Simulation summary

[r²SCAN-D4//ωB97X-D3(BJ)] e + RuOCl3 → Cl + RuOCl2+ + 2e (dissociative ionization, gas phase) (remark: not checked against measurements): 0 K thermochemical threshold energy = 12.16 eV
[LAK on r²SCAN geometries] amorphous In-Ga oxide (In:Ga = 1:1), In atom (neighbours O at 2.05, 2.06, 2.16, 2.25 and 2.42 Å; nearest metal Ga at 3.04 Å; 2.44 Å from the defect) at an O vacancy (charge +1; the missing O was bonded to 3 In; nearest metals In at 2.0 Å, In at 2.0 Å, In at 2.4 Å, Ga at 3.2 Å and In at 3.5 Å) (remark: not checked against measurements; a learned potential made the glass; the isotropic part lacks core polarization; this form is never the stable one in HSE06): ¹¹⁵In hyperfine tensor average (Axx + Ayy + Azz)/3 = 168 MHz, principal ¹¹⁵In hyperfine coupling constant of least magnitude = 162 MHz, principal value of A(¹¹⁵In) with the second-largest magnitude = 165 MHz, largest-magnitude principal value of the ¹¹⁵In hyperfine tensor = 177 MHz
[optB88-vdW//rev-vdW-DF2] hydrogenation of hfac* by N2H4* to hfacH* and NH2NH* on Cu(111), Hhfac: hexafluoroacetylacetone (enol), hfac: hexafluoroacetylacetonate (remark: not checked against measurements): energy of reaction with all species adsorbed separately = 0.22 eV
[DFT (r2SCAN)] amorphous-phase Ga2O3, O atom (bonded to 3 Ga; 2.75 Å from the defect) at an O vacancy (charge +2; the missing O was bonded to 3 Ga; nearest metals Ga at 2.1 Å, Ga at 2.1 Å, Ga at 2.3 Å, Ga at 2.7 Å and Ga at 3.1 Å) (remark: such values missed their lab check; a learned potential made the glass): ¹⁷O quadrupole coupling constant (C_Q) = 6.10 MHz, asymmetry parameter η of the electric field gradient tensor = 0.24
[hybrid DFT (HSE06)] oxygen vacancy with incorporated chlorine near the interface between amorphous HfO2 and the amorphous In2O3 beneath it, 0.0 angstroms inside the HfO2 (amorphous) from interface 1 (remark: one site in one model; a lower structure may be missing; not checked against measurements): ΔE_pass relative to Cl2 molecules, EF at mid-gap of a-In2O3 (negative = exothermic) = 0.35 eV, ΔE_pass for HCl → passivated defect + 1/2 H2, EF at midgap of a-In2O3 (negative = exothermic) = 1.33 eV
[DFT (r2SCAN)] C DB backed by three Si atoms near the 4H-SiC(0001)/Al2O3 interface, depth 1.1 Å in the 4H-SiC, Al2O3 on C-face (000-1), interface 2 (remark: one site in one model; the same calculation in HSE06 failed its lab check): ε(0/-1) − E_VBM, 4H-SiC = 0.94 eV
[DFT (r2SCAN)] rhombohedral GaInO4Zn (space group R3m), As_Zn center, ordered cell, defect charge +1: As–O interatomic distance (2 closest O neighbours) = 1.85 Å, force constant k of the As–O stretch (2 nearest O atoms) = 11.2 eV/Å², d(As–O) for the 3rd nearest O atom = 1.86 Å, As–O stretching force constant for the 3rd nearest O atom = 8.5 eV/Å², distance between As and its 4th closest O neighbour = 2.51 Å, As–O stretching force constant for the 4th nearest O atom = -1.1 eV/Å²
[one-shot HSE06 on r²SCAN+rVV10 orbitals and geometries] t-HfO2 (101) slab in vacuum (P42/nmc, 6 cation layers), indexed on a 3.6 × 3.6 × 5.2 Å cell, bare, doped with 1 Ti for Hf per 45 Å² cell, dopants in the outermost cation layer (remark: not checked against measurements; includes the doped film's leaving its phase): ΔE_sol (host + rutile TiO2 → doped host + monoclinic HfO2) = -1.036 eV per Ti
[ωB97M-V//ωB97X-D3(BJ)] gas-phase dissociative electron attachment e⁻ + SiMe3Et → SiMe2Et + CH3⁻ (remark: not checked against measurements): 0 K thermochemical threshold energy = 3.97 eV
[hybrid DFT (HSE06)] substitutional O on the N site (O_N) in freestanding monolayer h-BN (remark: such values missed their lab check): E(1+/0) - E_VBM = 4.01 eV, CTL (+1/0) w.r.t. vacuum = -2.56 eV
[rev-vdW-DF2] hydroxylated monoclinic HfO2(-111), with 2.3 terminal OH and 2.3 bridging OH per nm², band of the antisymmetric Hf-O stretch of O bonded to three Hf (mixed with the skeletal bend at Hf bonded to Cl and six O; one mode per cell) at the reacting site before the step O-H* + O-HfCl3* → (O)2HfCl2* + HCl (earlier: HfCl4 binds at O-H and loses Cl as HCl), 1.3 nm² cell (remark: not checked against measurements): integrated IR absorption intensity per cell, polarised along the surface normal = 82 km/mol
[HISS] a regular Al-O bond near the interface of Al2O3 on cation-terminated In0.5Ga0.5As(001), 1.3 Å into the amorphous Al2O3 from interface 1, the upper cation-terminated (001) face of In0.5Ga0.5As against Al2O3, total charge 0, reaction: among the atoms of Al-O + H2, a step that breaks Ga-O, O-Al, O-Al and H-H and forms Ga-H, In-O and O-H (remark: one path at one site in one model; a more direct path may be much lower; not checked against measurements): barrier height for the reverse reaction = 0.98 eV
[r²SCAN with semicore states] amorphous In-Ga-Zn oxide (In:Ga:Zn = 2:1:2), O atom (bonded to 1 Ga and 3 Zn at 1.84 to 2.12 Å), defect-free, quenched sample 3 (remark: such values missed their lab check; a learned potential made the glass): ¹⁷O quadrupole coupling constant (C_Q) = -2.71 MHz
[hybrid DFT (HSE06)] wz-AlN:Be,Hf with 12.5% Be and 12.5% Hf as percentages of all cation sites, relaxed lattice parameters and positions (zero stress), one Al36Be6Hf6N48 SQS, no configurational averaging (remark: this method missed its lab check): theoretical band gap Eg (counting any defect levels) = 3.66 eV
[LAK] MgAl2 (space group I41/amd) (remark: not checked against measurements): ballistic-limit conductance per cross-sectional area, current crossing the (001) plane = 0.891 ×10¹⁵ S/m², ballistic-limit conductance per cross-sectional area, current crossing the (100) plane = 0.987 ×10¹⁵ S/m², ballistic-limit conductance per cross-sectional area, current crossing the (110) plane = 1.02 ×10¹⁵ S/m², ballistic-limit conductance per cross-sectional area, current crossing the (101) plane = 0.983 ×10¹⁵ S/m², ballistic-limit conductance per cross-sectional area, current crossing the (111) plane = 1.02 ×10¹⁵ S/m², average Sharvin conductance per unit area over all plane orientations = 0.967 ×10¹⁵ S/m²
[HISS] monoclinic HfO4Zr (space group Pc), Ga_Hf center, spin magnetic moments of 0 and 1 μB in charge states -1 and -2, respectively (remark: one charge is never the lowest (negative U)): ΔQ in the one-dimensional configuration coordinate diagram (-1/-2) = 3.71 amu^½ Å, max. atomic displacement, -1/-2 = 0.50 Å
[hybrid DFT (HSE06)] w-ZnO with 4.17% Ga and 2.08% compensating vacancies on the cation sublattice, relaxed lattice parameters and positions (zero stress), one Zn45Ga2O48 SQS, no configurational averaging (remark: not checked against measurements): static dielectric tensor component ε11 = ε22 at constant strain (3 ∥ c) = 8.14, ε33^S (static) = 10.02
[DD-r²SCAN] 4H-CSi, Co_i center, net spin moment: 2 μB for charge +1, 1 μB for charge 0, metastable defect configuration for charge 0 (remark: one charge is never the lowest (negative U); such values missed their lab check): E_abs for electron photoemission to the conduction band from q = 0 (vertical) = 1.98 eV, vertical optical emission energy, defect to valence band, charge 0 before capture = 1.52 eV
[PBE0-D3(BJ)//ωB97X-D3(BJ)] electron-impact dissociative attachment of MoO2ClBr gas forming MoO2Cl and Br⁻ (remark: not checked against measurements): 0 K thermochemical threshold energy = 0.35 eV
[r²SCAN+SOC] L12 Rh3Sc (remark: not checked against measurements): AFS (sum of spin-up and spin-down) = 40.3 Å⁻², Fermi velocity averaged over the Fermi surface = 5.12 ×10⁵ m/s, N(EF) = 0.922 states/(eV atom)
[CCSD(T)//PBE0-D3(BJ)] the gas-phase reaction SiH3(NSi2H6) → SiH2(NSi2H6) + H, NSi2H6: disilylamido: bond-breaking enthalpy at 298 K = 382.8 kJ/mol
[ωB97M-V//ωB97X-D3(BJ)] the reactant complex of the gas-phase abstraction Pt(CH3)2(cod) + Cl → Pt(cyclo[CH2CH2CHCHCH2CHCHCH])(CH3)2 + HCl, doublet; cod: 1,5-cyclooctadiene (remark: not checked against measurements): enthalpy relative to the separated reactants at 298 K = -141.0 kJ/mol
[HSE06-D3(BJ)//r²SCAN+rVV10] amorphous Al2O3 surface with an OH density of 7.2 nm⁻², bis(ethylcyclopentadienyl)ruthenium adsorbed on a full inhibitor layer of acetylacetone (enol) (bound by Hacac + OH* → C5H7O2* + H2O; 3.6 per nm²), less one molecule per cell,, slab cell with a surface area of 1.11 nm² (remark: not checked against measurements; one patch of a glass that a learned potential made; the slab has a lower form): energy change on adsorption of the intact molecule (negative if bound) = -0.77 eV
[hybrid DFT (HSE06)] diamond cubic Si (space group Fd-3m), interstitial Mn, in its lowest form at each charge: charge-state +2 relaxation volume, Fermi level pinned to the valence band edge = 10.9 Å3, relaxation volume in charge state +2 with the Fermi level at the conduction band minimum = 5.2 Å3, formation energy shift per percent of tensile biaxial (001) strain, q = +2, at EF = EV = -84 meV/%, formation energy change per unit tensile strain under [110] uniaxial stress, q = +2, EF at the valence band maximum = -39 meV/%